DFT results

Crystal	Symmetry	Case	Method	Remark	Defect formation enthalpy ΔHf [eV]
Rb3NaMg4F12	#229	Cu_i^{×} defect, 40-atom cell, from the pure elements	DFT-PBE	-	4.94
TaWSe4	P-6m2	neutral Se vacancy (next to 3 Ta), 24-atom cell, from the pure elements	r²SCAN+rVV10	doubtful: it includes the strain energy of another functional's geometry	2.82